{"compound": "Rb8As2Te", "space_group": "Immm", "method": "r2SCAN+rVV10 shifted to the HSE06 gap", "index of refraction for a-polarized light (589 nm)": 2.79, "index of refraction for b-polarized light (589 nm)": 2.64, "refractive index along the c axis at 589 nm": 2.77}
{"compound": "KNpO4", "space_group": "P2_1/c, No. 14", "method": "r2SCAN shifted to the HSE06 gap with spin–orbit coupling", "refractive index at 589 nm for light polarized at 16° to a": 1.97, "index of refraction for b-polarized light (589 nm)": 2.06, "refractive index (589 nm, 27° from c)": 2.13}
{"compound": "Li3MnTi2Se6", "space_group": "P-1", "method": "r2SCAN shifted to the HSE06 gap", "refractive index at 589 nm for light polarized at 18° to a": 3.12, "index of refraction at 589 nm along a principal axis tilted 50° from b": 3.04, "refractive index (589 nm, 9° from c)": 3.21}
{"compound": "NaCeMgBr6", "space_group": "P-31c, No. 163", "method": "r2SCAN+U shifted to the HSE06 gap", "refractive index for 589 nm light polarised normal to the c axis": 1.72, "refractive index along the c axis at 589 nm": 1.69}